- RuAl(110) slab, initially bare, with F surface coverage of 8.0 atoms per square nanometre, reaction 1/2 F2(g) → F(surface), cell area 1.00 nm²: r²SCAN+rVV10 (remark: this method missed its lab check; a rebuilt layer, which a real surface needn't reach; r2SCAN+rVV10's magnetism here may be an artefact) mean energy of reaction for building up this coverage from zero -4.26 eV, interval-averaged reaction energy (coverage from 4.0/nm² to the current coverage) -4.54 eV
- bare Cu(100), ordered monolayer of the carboxylic acid C19H38O2 (R-COOH → RCOO* + ½ H2, R = octadecyl), 3.94 molecules per nm², 1 per cell: BEEF-vdW on rev-vdW-DF2 geometries (remark: this kind of calculation missed its lab check; such changes were mostly too negative) Φ_coated − Φ_uncoated -0.70 eV
- the reaction CH3C(O)CHC(CH2)O* + O* → CH2C(O)CHC(CH2)O* + OH* on Pt(111): r²SCAN+rVV10//rev-vdW-DF2 (remark: the same calculation in rev-vdW-DF2 missed its lab check; the barrier may be too low, as DFT didn't follow the whole path) activation energy relative to the separately adsorbed reactants 1.00 eV
- Si0.5Ge0.5(100)-(2×1) with one H per dimer atom, etch step H(g) → H (on its neighbour Ge), with the surface's Ge-Ge parted (the first reaction of H• near the Ge-Ge back bond of (*Ge)2(*SiH)GeH), cell area 1.22 nm²: r²SCAN+rVV10 (remark: one random arrangement of the alloy) zero-point correction to ΔEr, infinitely separated reactants to product 0.18 eV
- pristine Cu2O(111), ordered monolayer of the carboxylic acid C3H6O2 (R-COOH → RCOO* + H*, R = ethyl, H* on a surface anion), grafting density 3.23 molecules/nm², 1 per simulation cell: r²SCAN+rVV10 on rev-vdW-DF2 geometries (remark: this kind of calculation missed its lab check; such changes were mostly too negative; a non-stoichiometric surface may be more stable; protons moved, so the layer isn't quite the equation's product; includes a rearrangement of the surface) Φ_coated − Φ_uncoated (step in E_vac at zero band bending) -1.55 eV
- low-density amorphous InGaZnO4 (5.24 g/cm³), Ga atom (bonded to 4 O; 3.97 Å from the defect) at an O vacancy (charge 0; the missing O was bonded to 1 Ga and 3 Zn; nearest metals Ga at 1.6 Å, Zn at 1.7 Å, Zn at 2.5 Å, Zn at 2.6 Å and Zn at 3.7 Å): LAK on r²SCAN geometries (remark: such values missed their lab check; a learned potential made the glass) nuclear quadrupole coupling constant C_Q of ⁷¹Ga -12.2 MHz
- SiI3N(C(CH3)(NCH3))(CH3)_ad → Me-amd_ad + SiI3_ad at the (100) surface of Ni2Si (δ phase, Ni-terminated, b < a < c), Me-amd: N,N'-dimethylacetamidinate: rev-vdW-DF2 (remark: this method missed its lab check; the path may rise further; only an estimate, as no saddle converged; further bonds break past the saddle) TS energy vs. gas-phase reactant -1.90 eV
- gas-phase reaction MoMe6 → MoMe5 + Me: a collision-limit estimate on ωB97M(2)//PBE0-D3(BJ) (remark: not checked against measurements) upper-limit estimate of log10(k∞ / s⁻¹) at T = 200 °C 7.1, upper-limit estimate of log10(k∞ / s⁻¹) at T = 300 °C 9.3, upper-limit estimate of log10(k∞ / s⁻¹) at T = 400 °C 10.8
- H/Ge(001)-(2×1), H-covered everywhere but the reaction site, reaction SiH2Cl* + H* → SiH2* + HCl(g) (elimination from an adsorbed fragment; the group's Cl leaves with the other site's H) at neighbouring atoms of two dimers in one row (Ge-SiH2Cl and Ge-H), surface supercell of 2.56 nm²: HSE06-D3(BJ)//r²SCAN+rVV10 (remark: not checked against measurements) activation barrier from the start of the path 2.63 eV
- hydroxylated wurtzite ZnO(0001), with 5.6 bridging OH per nm², RuO4 adsorbed, 1.08 nm² cell: optB88-vdW//r²SCAN+rVV10 (remark: not checked against measurements; includes a rearrangement of the surface; the polar slab has an unscreened field) ΔE_ads for the molecularly adsorbed state (negative = stable) -1.06 eV
- β-Si3N4 (P63/m, hexagonal), substitutional As on the Si site, q = -1, As relaxed into a vacancy–As_i-like complex, phonon–electron scattering omitted, n_def = 1 × 10^20 cm^-3, directional avg.: r²SCAN + T-matrix and Boltzmann transport (remark: this method missed its lab check on dopants that give free carriers; the defect's scattering is probably a little low; may not be converged in the phonon mesh; this method makes the pure crystal's conductivity far too high) lattice thermal conductivity at 300 K with defect scattering from force-constant changes only 107 W/(m K)
- OSG (SiCOH) with one methyl group per Si atom (modeled as Si22C22O33H66), reaction Si-CH3 + HCl → Si-Cl + CH4 of one molecule with one Si-CH3 bond, one bond selected for low ETS, r = 1.85 Å, θ(Si–C–X) = 111°/111°/113°, nearest neighbors of attacked Si: 2 O and 2 C, of leaving C: 3 H and 1 Si: PBE0-D3(BJ) on r²SCAN+rVV10 geometries (remark: not checked against measurements; the glass is a bond-switching model) initial-state energy (molecule next to the bond) referenced to the free gas and the bare glass -0.35 eV